DFT results

Q: What does r2SCAN with semicore states give for an In atom (bonded to 6 O at 2.10 to 2.59 Å) in amorphous InGaZnO4 quenched at 3 K/ps (undefected host, quenched structure no. 1) (remark: such values missed their lab check, which had only other elements; a learned potential made the glass)?
A: The ¹¹⁵In NQCC (C_Q) is -275 MHz.